- Sb₄As₂TeS₃ (Cm, No. 8): PET-OMat-S (machine-learned potential) (remark: doubtful: it includes the strain energy of another functional's geometry) energy of mixing from Sb2AsS2 and Sb2AsTe2 in the C2/m structure 3.093 meV/atom